amorphous SiO2 with a surface OH concentration of 4.1 × 10¹⁴ cm⁻², etch step (*O)SiF3 + HCl(g) + NH3(g) → *OH + NH3(g) + SiClF3(g) (HCl breaking the last Si-O back bond, with NH3 as the proton's relay; once the site has reacted with 2 HF), scission of the 1.60 Å bond at the Si with starting bonds Si-F 1.56, 1.57, 1.57 Å and Si-O 1.60 Å, in-plane cell area 1.45 nm²; RPBE//r2SCAN+rVV10 (remark: r2SCAN+rVV10 missed its lab check on barriers; a barrierless path may exist; a higher saddle may lie on the way; a proton is already shared or passed in the adsorbed state; one patch of a glass that a learned potential made; one site of one small amorphous model; the saddle covers only a later part of the step; the surface is metastable, as it has a lower form); intrinsic activation barrier (referenced to the adsorbed reactants) 1.06 eV; effective activation energy E_a,eff (largest rise from any state to any subsequent state, desorption included) 1.06 eV